First-principles data

LiTaO3 [R-3c], at 4 GPa; AM05; theoretical smallest direct gap 3.302 eV [measured: LiTaO3 (R3c) at ambient pressure: smallest direct gap 4.9 eV (298 K)]